Computed values

Q: What does r2SCAN give for Ti replacing Si at the coincidence-lattice interface between Si-terminated CoSi₂(111) and Ta-terminated TaN(0001) in the WC structure (solute on an Si site 2.4 Å from the interface, one per 0.86 nm², 7:12 cell match, 10.9° rotation, TaN strain -2.2% and -2.2%) (remark: not checked against measurements; an idealized interface, with no sites tried inside the TaN)?
A: The solute segregation energy, referenced to a substitutional site in bulk CoSi₂ (negative values favour segregation) is -0.58 eV.

Task: estimate the r2SCAN result for As_Si at the CoSi₂(111)/β-Si₃N₄(0001) coincidence interface (Si-terminated CoSi₂) (solute on an Si site 2.3 Å from the interface, one per 0.49 nm², 4:1 cell match, 0° rotation, Si₃N₄ strain -1.2% and -1.2%) (remark: not checked against measurements; an idealized interface, with no sites tried inside the Si3N4).
Answer: solute segregation energy, referenced to a substitutional site in bulk CoSi₂ (negative values favour segregation) 0.12 eV

Q: What does r2SCAN give for C substituting for Si at the Σ9 (221)[1-10] symmetric tilt grain boundary in fluorite CoSi2 (substituting for Si 0.2 Å from the boundary plane, one solute atom per 1.27 nm²) (remark: not checked against measurements)?
A: The solute segregation energy, referenced to a substitutional site in bulk CoSi₂ (negative values favour segregation) is -1.24 eV.

Q: What does r2SCAN give for Al replacing Si at the coincidence-lattice interface between Ru(0001) and Si-terminated CoSi₂(111) (replacing one Si atom 2.5 Å from the interface, one solute per 0.86 nm², 7:13 commensurate surface cells, twist angle 5.2°, in-plane strains of 2% and 2% in Ru) (remark: not checked against measurements; an idealized interface, with no sites tried inside the Ru)?
A: The solute segregation energy, referenced to a substitutional site in bulk CoSi₂ (negative values favour segregation) is -0.07 eV.